Computed values

With r2SCAN+rVV10, we obtain for a neutral B atom on Ga's site in clean GaP(110) (1.25 nm² cell) a QTAIM charge of the B atom in the top atomic layer of 0.43 e, a second-layer B Bader charge of 0.56 e, a B Bader charge, third atomic layer of 0.55 e, a q_Bader(B), fourth atomic layer of 0.56 e and a net atomic charge of B from Bader analysis, sixth layer of 0.55 e.
With rev-vdW-DF2, we obtain for the band of the C-H stretch of CH bonded to Al and two C (mixed with the C-H stretch of CH bonded to two C; one mode per cell) at the reacting site after the step RuCp2 → Ru(C5H5)* + C5H5* on clean (111) surface of aluminum (1.1 nm² cell) (remark: such values missed their lab check in r2SCAN+rVV10; the product may have lower forms) a wave number (harmonic) of 3080 cm-1.
Calculations on B trapped at a vacancy of Co in CoSi (cobalt monosilicide) (space group P2_13) (B next to 3 Co and 4 Si) with DFT (r2SCAN) yield a d_min(B-Co) of 1.99 Å, a d_min(B-Si) of 2.06 Å and a B–vacancy distance (vacancy on the nearest ideal Co site) of 0.89 Å.
Calculations on the reaction Ni(Me-amd)* → Ni(CH3NC(CH3)NCH2)* + H* on Al-terminated NiAl(100) (Me-amd: N,N'-dimethylacetamidinate) with rev-vdW-DF2 (remark: this method puts whole depositions too far uphill) yield an energy change of the surface reaction, each species adsorbed on its own of -0.15 eV.
With LAK on r2SCAN geometries, we obtain for a Ga atom (bonded to 5 O; to 4 O without the defect; 2.44 Å from the defect) at an O vacancy holding two H (charge +2; as one H on metal and a hydroxyl; the missing O was bonded to 1 In and 2 Ga; nearest metals Ga at 1.9 Å, In at 2.2 Å, Ga at 2.5 Å, Ga at 2.8 Å and Ga at 3.6 Å) in a-In-Ga-O (cation ratio In:Ga = 1:2) (remark: such values missed their lab check; a learned potential made the glass) a ⁷¹Ga quadrupolar coupling constant C_Q of -16.6 MHz.
With HSE06 ΔSCF on r2SCAN+rVV10 geometries, we obtain for a Ti atom (in C9H21O3Ti; bonded to 3 O, and to 2 O and Zn of the surface) of the adsorbed product of the step Ti(OiPr)4 → Ti(OiPr)3* + OiPr* on bare wurtzite ZnO(10-10) surface (coverage 0.75 per nm²) (remark: not checked against measurements; the product may have lower forms; less sure, as electrons probably drifted into a level that the hole pulls down; less sure for a transition metal in a compound) a core-level Ti 2p3/2 binding-energy shift (relative to Ti bonded to 4 O in gaseous Ti(OiPr)4) of 0.81 eV.
With DFT (r2SCAN), we obtain for an O atom (bonded to 4 Zn; 2.99 Å from the defect) at an O vacancy with one H 4.2 Å away (charge -1; as H on metal; the missing O was bonded to 4 Zn; the metals nearest to the vacant site are Zn at 1.5 Å, Zn at 1.7 Å, In at 2.1 Å, Zn at 2.7 Å and Zn at 3.3 Å) in amorphous 1:1:4 indium-gallium-zinc oxide (remark: such values missed their lab check; a learned potential made the glass; it may ionize in a larger cell; metals trap two of the electrons, and in HSE06 such forms are almost never as stable as charge +1) a NQCC C_Q for ¹⁷O of -2.20 MHz and a quadrupole asymmetry parameter η of 0.67.
Calculations on N-doped Si3Ge (P-4m2, 2.08% of Ge sites substituted, 2.5×10²⁰ cm⁻³) (ordered alloy, periodic array of neutral dopants, at the undoped r2SCAN lattice, site symmetry m, no spin-orbit coupling) with TASK on r2SCAN geometries (remark: not checked against measurements; another form is close in energy, and other methods may prefer it) yield a shift of the valence band maximum on doping, referenced to the host atomic cores of -0.012 eV, a spectral weight retained by the valence band edge of 95 %, a nitrogen character of the valence band edge of 0.5 %, a VBM spin splitting (minority − majority) of -0.009 eV, a ΔE_CBM (doped minus undoped, host cores aligned) of -0.019 eV and a CBM spectral weight of 73 %.
With G0W0@ωB97X-D3(BJ)//ωB97X-D3(BJ), we obtain for gaseous MgPhCl (name: chloro(phenyl)magnesium) (remark: not checked against measurements) a BE of occupied level 2 (levels counted from the highest, degeneracies grouped) of 9.8 eV, a BE of occupied level 3 (levels counted from the highest, degeneracies grouped) of 11.4 eV, a BE of occupied level 4 (levels counted from the highest, degeneracies grouped) of 12.1 eV, a BE of occupied level 5 (levels counted from the highest, degeneracies grouped) of 12.4 eV, a BE of occupied level 6 (levels counted from the highest, degeneracies grouped) of 12.5 eV and a BE of occupied level 7 (levels counted from the highest, degeneracies grouped) of 13.5 eV.
Calculations on the wet-etch reaction in which aqueous HF2⁻ breaks the Si-Si bond of silicon modeled as a SiH2(SiH3)-SiH3 cluster (6 further explicit waters, etchant at 1 mol/L, associative path) with ωB97M-V/C-PCM//B3LYP-D4 (remark: this method missed its lab check; in ωB97M-V/SMD it lies below a neighboring minimum, so is no barrier from that side) yield a free energy of TS4 (2 hydrogen transfers) relative to the isolated reactants at 25 °C of 98.7 kJ/mol.
Calculations on the third transition state in the aqueous cleavage of the Zr-N bond of ZrF3-NH2 (a cluster model of the oxidised surface of a nitride of Zr) by H2O2 (keeping its O-O bond) (3 further explicit waters, etchant at 1 mol/L, a path on which the metal first binds the new group; at this point: Zr-N breaks) with ωB97M-V/SMD//B3LYP-D4 yield a Wiberg bond index of the Zr–N bond to the leaving group of 0.13, a charge of the central Zr in Knizia's intrinsic atomic orbital scheme of 1.82 e and a q_IAO(leaving N) of -0.85 e.
Calculations on the Ta-H pair (Ta_{Zr}–H_{i}) in monoclinic zirconium dioxide (charge +1, spin 1/2, about C1 symmetry, nucleus: Zr with 7 O at 2.05 to 2.25 Å, 3.4 Å from the atom with the most spin) with PBEsol on HSE06 geometries (remark: not checked against measurements; this charge is never the stable one) yield a quadrupole interaction constant eQV_zz/h for zirconium-91 of -26.2 MHz.
With r2SCAN+rVV10, we obtain for a short-circuited W(110)/ZrO2(001)/W(110) capacitor with a polar Pca2_1 film (8 cation planes thick, bcc W strained to fit the film, abrupt single-domain model, polarization counted from cubic fluorite, with 1/2 H added for each outermost cation at its top interface, at the top electrode) (remark: this method missed its lab check; includes any change in the interface's bonding) a change in electron Schottky barrier height on polarization reversal (P away from minus toward the electrode) of -0.16 eV and a λ_eff of -0.013 Å.
With rev-vdW-DF2 with HSE06 band edges, we obtain for F substituting for O in rhombohedral LAO (space group R-3c) (with the pure elements as reservoirs) (remark: not checked against measurements) a defect formation enthalpy with the Fermi energy at midgap of -0.58 eV and a thermodynamically stable charge state at E_F = E_VBM + E_g/2 of 1 e.
With hybrid DFT (HSE06), we obtain for N-on-O substitution close to the Al2O3/GaN(0001) heterointerface (1.1 Å into the amorphous Al2O3 from interface 2, the N face, (000-1), of GaN against Al2O3, at a site bonded to 3 Al) (remark: one site in one model; this method missed its lab check) a Hubbard U of the defect level, U_eff, with q = 0 as the middle charge state of 1.30 eV.
With HSE06 ΔSCF on r2SCAN geometries, we obtain for a metal with a share of the trapped electrons at an O vacancy holding one H (charge -1; with two electrons trapped on metals) in amorphous In-Ga-Zn oxide (In:Ga:Zn = 1:1:2) (remark: not checked against measurements; a learned potential made the glass; without the cell's charged background, about 0.2 eV higher per unit of positive charge; some sites may ionize in a larger cell; some sites include a lasting rearrangement of the glass; most sites are probably less stable than at charge +1) an average Ga 2p binding energy shift for 12 sites occupied by Ga, with respect to the Ga average in the defect-free film of -0.68 eV, a Ga 2p BE shift vs. the defect-free film's Ga mean (lowest of 12 Ga sites) of -1.22 eV, a maximum ΔE_B(Ga 2p) over 12 Ga-occupied sites, referenced to the mean for Ga in the defect-free film of -0.16 eV, an average In 3d binding energy shift for 23 sites occupied by In, with respect to the In average in the defect-free film of -0.41 eV, an In 3d BE shift vs. the defect-free film's In mean (lowest of 23 In sites) of -0.92 eV and a maximum ΔE_B(In 3d) over 23 In-occupied sites, referenced to the mean for In in the defect-free film of 0.09 eV.